Calculated properties

When a (001)-oriented surface of KSr2V4Si2N11 (space group P4bm) is calculated with r²SCAN, the E_surf is 1.11 J m-2.
When a (110)-oriented surface of Sb3AsO6 (space group P21) is calculated with r2SCAN+rVV10, the E_surf is 0.52 J m-2.
When a (100)-oriented surface of Ag2HgSnTe2Se2 (space group C2) is calculated with r2SCAN+rVV10, the E_surf is 0.30 J m-2.
When a (010)-oriented surface of AcPb3 (space group Cmcm) is calculated with r²SCAN, the E_surf is 0.52 J m-2.
We ran r²SCAN on a (11-1)-oriented surface of BaHgSnP2 (space group Cc) (remark: may be polar) and found that its E_surf is 0.61 J m-2.
When a (001)-oriented surface of BeSi2CN2 (space group I-4m2) is calculated with r2SCAN+rVV10, the E_surf is 2.83 J m-2.
We ran r²SCAN on the (0001) surface of NaNbTe2 (space group P63/mmc) (remark: may be polar) and found that its E_surf is 0.75 J m-2.
We ran r²SCAN on the (10-11) surface of TaNb6Al (space group R-3m) and found that its E_surf is 2.27 J m-2.
We ran r²SCAN on a (11-1)-oriented surface of TmYO2(O2) (space group Cm) and found that its E_surf is 1.03 J m-2.
When a (201)-oriented surface of PbSn2GeTe4 (space group Cm) is calculated with r2SCAN+rVV10, the E_surf is 0.38 J m-2.
We ran r²SCAN on a (110)-oriented surface of ScSbS3 (space group Pna21) and found that its E_surf is 0.46 J m-2.
When a (131)-oriented surface of Cr3Al2Ge4 (space group C2) is calculated with r²SCAN, the E_surf is 1.12 J m-2.
We ran r²SCAN on the (21-30) surface of LaMgPt (space group P-62m) and found that its E_surf is 1.00 J m-2.
When the (114) surface of AgGaGeSe4 (space group I-4) is calculated with r2SCAN+rVV10, the E_surf is 0.64 J m-2.
We ran r2SCAN+rVV10 on a (11-2)-oriented surface of Li2TiSe3 (space group C2/m) and found that its E_surf is 0.54 J m-2.
When a (10-10)-oriented surface of K6O (space group P63/m) is calculated with r²SCAN (remark: perhaps lowered by a distortion), the E_surf is 0.13 J m-2.
We ran r²SCAN on the (110) surface of BaSrTiSnO6 (space group F-43m) and found that its E_surf is 1.33 J m-2.
We ran r²SCAN on a (3-2-12)-oriented surface of BaSr3In5Ga3Ge15 (space group R3) (remark: perhaps lowered by a distortion) and found that its E_surf is 0.69 J m-2.
When a (011)-oriented surface of ReAsSe (space group Pmn21) is calculated with r2SCAN+rVV10, the E_surf is 1.47 J m-2.
We ran r²SCAN on a (001)-oriented surface of SrMo5O8 (space group P21/c) and found that its E_surf is 1.12 J m-2.
We ran LDA on a (001)-oriented surface of CaPt2Be2 (space group I4/mmm) and found that its E_surf is 1.32 J m-2.
When the (100) surface of AsSF (space group P212121) is calculated with r2SCAN+rVV10, the E_surf is 0.20 J m-2.
When a (10-1)-oriented surface of Ti6C5 (space group C2/m) is calculated with r²SCAN, the E_surf is 2.02 J m-2.
We ran r²SCAN on a (110)-oriented surface of rutile iridium(IV) oxide and found that its E_surf is 1.78 J m-2.